{"compound": "WSi₂", "space_group": "I4/mmm", "system": "randomly placed Si vacancies, concentration 5% on the silicon sublattice, 3.2 per 100 sites overall", "method": "DFT-PBEsol", "minimum W–W nearest-neighbor distance [angstrom]": 3.10, "minimum interatomic distance r_min for W-Si pairs [angstrom]": 2.51, "minimum Si–Si nearest-neighbor distance [angstrom]": 2.52}
{"compound": "structurally amorphous Ru₆₀W₁₅N₂₅", "system": "amorphized by a melt-quench cycle", "method": "DFT-PBEsol", "remark": "a learned potential made the glass", "d_min(W–W) [angstrom]": 2.68, "shortest d(W–N) [angstrom]": 1.88, "shortest d(W–Ru) [angstrom]": 2.42, "d_min(N–N) [angstrom]": 2.38, "shortest d(N–Ru) [angstrom]": 1.90, "d_min(Ru–Ru) [angstrom]": 2.42}